DFT results

B1 Ga1 Ta4 [No. 124] by DFT (r2SCAN) -> E_f -0.48 eV/atom
Co1 Fe3 Nb2 [No. 194] by MACE-MPA-0 (machine-learned potential) -> E_f -0.15 eV/atom
Sr2Mg2ZnGa3Si4 [Cm] by PET-OMat-S (machine-learned potential) -> E_f -0.22 eV/atom
CsK2AsO4 [I-42m] by DFT (r2SCAN) -> E_f -1.88 eV/atom
P8S9 [R-3m] by r²SCAN+D3(BJ) -> E_f 0.04 eV/atom
C12H16ZnN2S8 [No. 12] by rVV10 -> E_f -0.08 eV/atom
Au1 Pb3 Pd12 [No. 123] by DFT-PBEsol -> E_f -0.21 eV/atom
Al6 As1 Ga2 N4 Sb3 [No. 8] by MS-PBEl (remark: doubtful: it includes the strain energy of another functional's geometry) -> E_f -0.30 eV/atom
HfNbAg [I4mm] by MS-PBEl -> E_f 0.04 eV/atom
Au1 Ti2 V1 [No. 131] by PET-OMat-S (machine-learned potential) -> E_f -0.25 eV/atom
TiNi5 [F-43m] by DFT-PBEsol -> E_f -0.24 eV/atom
Ba1 Hg1 Sn1 [No. 194] by hybrid DFT (HSE06) (remark: doubtful: it includes the strain energy of another functional's geometry) -> E_f -0.67 eV/atom
S3 Se1 Sn3 Te2 [No. 156] by SCAN (remark: doubtful: it includes the strain energy of another functional's geometry) -> E_f -0.24 eV/atom
Bi1 Lu1 O4 [No. 88] by DFT-PBEsol -> E_f -2.05 eV/atom
Sn3Si3N8 [Pm] by DFT (LDA) (remark: doubtful: it includes the strain energy of another functional's geometry) -> E_f -0.62 eV/atom
Co1 Fe1 In1 [No. 156] by DFT (r2SCAN) (remark: doubtful: it includes the strain energy of another functional's geometry) -> E_f 0.17 eV/atom
In1 O8 P2 Ta1 [No. 12] by SevenNet-0 (machine-learned potential) -> E_f -2.30 eV/atom
lead nickelate [No. 221] by RPA@r²SCAN -> E_f -0.79 eV/atom
In1 O7 Pt2 Y1 [No. 74] by DFT (r2SCAN) -> E_f -1.76 eV/atom
Co1 Cu1 Se4 Sn1 [No. 74] by PET-OMat-S (machine-learned potential) -> E_f -0.29 eV/atom
C1 Pb2 Sn1 [No. 40] by DFT (r2SCAN) -> E_f 0.71 eV/atom
CrIBr2 [C2], spins ferromagnetic by hybrid DFT (HSE06) (remark: doubtful: it includes the strain energy of another functional's geometry) -> E_f -1.02 eV/atom; vs measured: CrIBr2 (phase not stated): formation enthalpy -79 kcal/mol (298 K)
Nb3 Re1 Sn4 W4 [No. 38] by hybrid DFT (HSE06) -> E_f 0.00 eV/atom
Pt1 Sc1 Ti1 [No. 189] by PET-OMat-S (machine-learned potential) -> E_f -0.85 eV/atom